Si0.5Ge0.5(100)-(2×1), with one H on each dimer atom, then modified (added HF: 3.3 per nm²), recoil ejection of GeHSiF3 from the surface, kick along the outward normal to the group GeHSiF3 as a whole, which has 2 Ge-Ge bonds to the surface and whose Ge lies 3.13 Å below the highest atom, 1.22 nm² cell at 0 K / RPBE on r2SCAN geometries (remark: not checked against measurements) / unrelaxed binding energy of GeHSiF₃ (cost of removal as a neutral unit, all atoms fixed) 3.21 eV
initially clean Al(100) surface with F at a coverage of 12.6 × 10¹⁴ cm⁻², recoil ejection of Al from the surface, kick along the outward normal to the Al atom, which has 6 Al-F and 2 Al-Al bonds to the surface and lies 1.16 Å below the highest atom, 1.27 nm² cell at 0 K / RPBE on r2SCAN geometries (remark: the same calculation in r2SCAN missed its lab check on differences between elements' cohesive energies) / frozen-geometry removal energy E_rem of neutral Al 10.62 eV
initially clean Cu(100) surface with Cl at a coverage of 1.0 × 10¹⁴ cm⁻², recoil ejection of CuCl from the surface, kick along the outward normal to the group CuCl as a whole with ligands that it shared with its neighbours, which has 8 Cu-Cu and 3 Cl-Cu bonds to the surface and whose Cu lies 1.67 Å below the highest atom, 1.01 nm² cell at 0 K / RPBE on r2SCAN geometries (remark: the same calculation in r2SCAN missed its lab check on differences between elements' cohesive energies) / unrelaxed binding energy of CuCl (cost of removal as a neutral unit, all atoms fixed) 3.48 eV
chlorinated rutile TiO2(110), with 2.6 terminal Cl and 2.6 bridging Cl per nm², recoil ejection of O from the surface, kick along the outward normal to the O atom, which has 2 O-Ti bonds to the surface and lies 1.26 Å below the highest atom, 1.15 nm² cell at 0 K / r2SCAN+rVV10 on r2SCAN geometries (remark: not checked against measurements) / frozen-geometry removal energy E_rem of neutral O 7.98 eV
H-passivated Si(111) (initially one H per top-layer Si) with HCl added at a coverage of 3.5 nm⁻², recoil ejection of Cl from the surface, kick along the outward normal to the Cl atom, which has 1 Cl-Si bond to the surface and is outermost, 1.15 nm² cell at 0 K / r2SCAN (remark: this method missed its lab check on differences between elements' cohesive energies) / frozen-geometry removal energy E_rem of neutral Cl 4.39 eV
initially adsorbate-free TiN(100) slab with O added at an areal density of 8.4 nm⁻², recoil ejection of N from the surface, kick along the outward normal to the N atom, which has 3 N-Ti bonds to the surface and lies 2.26 Å below the highest atom, 0.71 nm² cell at 0 K / r2SCAN+rVV10 on r2SCAN geometries (remark: not checked against measurements) / frozen-geometry removal energy E_rem of neutral N 7.58 eV
clean In₀.₅Ga₀.₅As(110), recoil ejection of As from the surface, kick 25° from the outward normal at a random open azimuth to the As atom, which has 2 As-In and 1 As-Ga bonds to the surface and is outermost, 1.46 nm² cell at 0 K / PBEsol on r2SCAN geometries (remark: not checked against measurements) / frozen-geometry removal energy E_rem of neutral As 5.47 eV
initially clean W(110) surface with Cl at a coverage of 14.2 × 10¹⁴ cm⁻², recoil ejection of Cl from the surface, kick along the outward normal to the Cl atom, which has 1 Cl-W bond to the surface and is outermost, 0.85 nm² cell at 0 K / r2SCAN+rVV10 on r2SCAN geometries (remark: the same calculation in r2SCAN missed its lab check on differences between elements' cohesive energies) / frozen-geometry removal energy E_rem of neutral Cl 4.10 eV
GaN(0001) surface with F at three-quarter coverage with respect to the top Ga layer, recoil ejection of Ga from the surface, kick along the outward normal to the Ga atom, which has 3 Ga-N and 2 Ga-F bonds to the surface and lies 1.78 Å below the highest atom, 1.05 nm² cell at 0 K / PBEsol on r2SCAN geometries (remark: not checked against measurements) / frozen-geometry removal energy E_rem of neutral Ga 10.98 eV
fluorinated wurtzite ZnO(0001), with 5.6 bridging F per nm², recoil ejection of Zn from the surface, kick along the outward normal to the Zn atom, which has 3 Zn-O and 2 Zn-F bonds to the surface and lies 1.10 Å below the highest atom, 1.08 nm² cell at 0 K / r2SCAN+rVV10 on r2SCAN geometries (remark: not checked against measurements) / frozen-geometry removal energy E_rem of neutral Zn 8.51 eV
fluorinated monoclinic ZrO2(-111), with 18.0 F per nm², recoil ejection of O from the surface, kick 50° from the outward normal at a random open azimuth to the O atom, which has 3 O-Zr bonds to the surface and lies 1.89 Å below the highest atom, 1.33 nm² cell at 0 K / PBEsol on r2SCAN geometries (remark: not checked against measurements) / frozen-geometry removal energy E_rem of neutral O 9.85 eV
initially clean Mo(110) surface with S at a coverage of 14.3 × 10¹⁴ cm⁻², recoil ejection of S from the surface, kick along the outward normal to the S atom, which has 1 S-Mo bond to the surface and is outermost, 0.84 nm² cell at 0 K / r2SCAN+rVV10 on r2SCAN geometries (remark: the same calculation in r2SCAN missed its lab check on differences between elements' cohesive energies) / frozen-geometry removal energy E_rem of neutral S 4.78 eV
clean Cu₂O(111), recoil ejection of O from the surface, kick along the outward normal to the O atom, which has 3 O-Cu bonds to the surface and lies 0.01 Å below the highest atom, 1.24 nm² cell at 0 K / PBEsol on r2SCAN geometries (remark: not checked against measurements) / frozen-geometry removal energy E_rem of neutral O 7.13 eV
fluorinated α-Al2O3(0001), with 15.3 bridging F per nm², then modified (O replaced by 2 F: 2.2 per nm²), recoil ejection of AlF from the surface, kick along the outward normal to the group AlF as a whole, which has 4 Al-F bonds to the surface and whose Al lies 1.34 Å below the highest atom, 1.37 nm² cell at 0 K / r2SCAN (remark: not checked against measurements) / unrelaxed binding energy of AlF (cost of removal as a neutral unit, all atoms fixed) 13.53 eV
fluorinated (-111) surface of monoclinic HfO₂ with 18.3 fluorine atoms per square nanometer, recoil ejection of HfF from the surface, kick 25° from the outward normal at a random open azimuth to the group HfF as a whole, which has 3 Hf-O and 4 Hf-F bonds to the surface and whose Hf lies 1.78 Å below the highest atom, 1.31 nm² cell at 0 K / PBEsol on r2SCAN geometries (remark: not checked against measurements) / unrelaxed binding energy of HfF (cost of removal as a neutral unit, all atoms fixed) 19.78 eV
monolayer of MoS₂ with S replaced by O at 0.7 per nm², recoil ejection of Mo from the surface, kick along the outward normal to the Mo atom, which has 5 Mo-S and 1 Mo-O bonds to the surface and lies 1.63 Å below the highest atom, 1.40 nm² cell at 0 K / PBEsol on r2SCAN geometries (remark: not checked against measurements) / frozen-geometry removal energy E_rem of neutral Mo 15.27 eV